formula; case; theory; remark; result
SiHMe3 adsorbed on hydroxylated monoclinic HfO2(-111), with 2.3 terminal OH and 2.3 bridging OH per nm²; not dissociated, surface concentration 0.76E14 cm-2; r2SCAN+rVV10; not checked against measurements; adsorption energy (negative if bound) -0.80 eV
RuCp2 adsorbed on Ru(0001) precovered with 10.1 O per nm²; 1.59 nm² cell; optB88-vdW//rev-vdW-DF2; "the same calculation in rev-vdW-DF2 missed its lab check on clean surfaces; includes a transfer of charge that depends on the cell, and is probably overstated"; adsorption energy (negative if bound) -1.04 eV
atomic F adsorbed on amorphous SiO2 with 2.1 OSiMe3 and 2.1 OH per nm²; coverage 0.69 per nm²; ωB97M-V//r2SCAN+rVV10; "not checked against measurements; one small patch, and a learned potential made the glass; the surface is metastable, as it has a lower form; at best metastable, as a reacted form is lower in r2SCAN+rVV10; a bond of the surface opens"; "adsorption energy (negative if bound) -1.51 eV; adsorption energy (against half a free F2 molecule) -0.70 eV"
PH3 adsorbed on Rh(111); -; r2SCAN+rVV10//rev-vdW-DF2; "the same calculation in rev-vdW-DF2 missed its lab check; the slab's lower magnetic state isn't used"; adsorption energy (negative if bound) -1.96 eV
cyclo[CH(SiI3)CHCHCHCH] adsorbed on Si-terminated NbSi2(10-12); -; r2SCAN+rVV10//rev-vdW-DF2; the same calculation in rev-vdW-DF2 missed its lab check; "adsorption energy (negative if bound) -1.73 eV; formation energy (against HI(g), SiH4(g), CH4(g) and H2(g)) 2.77 eV"
SiHF₃ on the silicon-terminated IrSi(011) surface, Miller index referred to axes b < a < c; -; rev-vdW-DF2; this method missed its lab check; "adsorption energy (negative if bound) -0.24 eV; formation energy (against HF(g), SiH4(g) and H2(g)) -4.16 eV"
AlMe2Cl adsorbed on fluorinated monoclinic ZrO2(001), with 7.5 bridging F per nm²; not dissociated, surface concentration 0.93E14 cm-2; ωB97M-V//r2SCAN+rVV10; "not checked against measurements; counts from the monomer, though the vapour can be largely dimers"; adsorption energy (negative if bound) -2.09 eV
Cl adatom on Ir(111) precovered with 6.8 Cl atoms per nm²; periodic surface cell of 1.03 square nanometres; rev-vdW-DF2; this method missed its lab check on clean surfaces; "adsorption energy (negative if bound) -2.97 eV; change in adsorption energy from the clean surface (positive if weaker) 0.26 eV"
CH₃Cl on the silicon-terminated PtSi(011) surface, Miller index referred to axes b < a < c; -; RPBE//rev-vdW-DF2; the same calculation in rev-vdW-DF2 missed its lab check; "adsorption energy (negative if bound) 0.16 eV; formation energy (against CH4(g), HCl(g) and H2(g)) 1.10 eV"
InMe3 adsorbed on TiN(111), with a full layer of O in the places of the next N, and H on one O in three; not dissociated, surface concentration 1.08E14 cm-2; r2SCAN+rVV10; "not checked against measurements; an idealized termination"; adsorption energy (negative if bound) -1.28 eV
N₂O on hydroxylated β-Ga₂O₃(010) (5.8 terminal and 5.8 bridging OH per nm²); not dissociated, surface concentration 0.73E14 cm-2; HSE06-D3//r2SCAN+rVV10; not checked against measurements; adsorption energy (negative if bound) -0.31 eV
SiHMe3 adsorbed on bare Pt(111); not dissociated, surface concentration 0.94E14 cm-2; r2SCAN+rVV10; "this method missed its lab check; at best metastable, as a reacted form is lower in r2SCAN+rVV10"; adsorption energy (negative if bound) -0.64 eV